According to r2SCAN, S substituting for Sb (site 5 of 5) in In7P2Sb5 (P1) (1 in 10) (remark: doubtful) has a substitution energy of -0.2 eV.

At the r2SCAN level, a (001)-oriented film of Tl2ZrBr6 (about 12 Å thick, orientation given in the ordered crystal's axes, with chlorine in place of the outermost bromine) shows an EA of 3.9 eV.

According to HSE06, tetragonal CsKSr2Bi2 (P4mm, no. 99) has a CBM effective mass of 0.18 m_0.

At the PBEsol level, tetragonal TiNb7 (I4/mmm, no. 139) shows a bulk modulus B0 of 172 GPa.

According to HSE06, S on the N site (S_{N}) (3-fold site) in orthorhombic Hf3N2O3 (Cmc21, no. 36) (sublattice concentration 1/8) (remark: doubtful: it includes the strain energy of another functional's geometry) has a substitution energy of 2.3 eV.

At the r2SCAN+rVV10 level, tetragonal ScNi2B2C (I4/mmm, no. 139) shows a DOS near EF (about ±0.2 eV) of 0.507 states/eV per atom.

According to rev-vdW-DF2, a 2D sheet of monoclinic TaWS3Se (Pm, no. 6) (2-layer-thick film) has a DOS near EF (about ±0.2 eV) of 0.389 states/eV per atom.

At the rVV10 level, monoclinic Nb2WS5Se (Cm, no. 8) shows a DOS near EF (about ±0.2 eV) of 0.680 states/eV per atom, a shear modulus (VRH average) of 29.44 GPa, a Hill-averaged Young's modulus of 74.37 GPa and a Poisson's ratio (Voigt–Reuss–Hill average) of 0.263.

According to HSE06, the tetragonal NiCu2Al (100) surface (I-4m2, no. 119) (3.6 Å slab) (remark: doubtful: it includes the strain energy of another functional's geometry) has a surface energy of 1.7 J m⁻².

According to GAM, vanadium on the Hf site in rhombohedral GeHfO3 (R3m, no. 160) (sublattice concentration 1/9) has a net μ_spin per cell of 0.999 Bohr magnetons and a largest single-site spin moment (m_max) of 1.038 Bohr magnetons.

At the HSE06 level, the (110) surface of V3Mo2Ru (P4/mmm) (8.5 Å film) shows a calculated band gap Eg of 0.0 eV.

According to HSE12s+SOC, Co on the Ni site (Co_{Ni}) in orthorhombic ZrNiB4 (Cmmm, no. 65) (sublattice concentration 1/4) has a DOS near EF (about ±0.4 eV) of 0.197 states/eV per atom.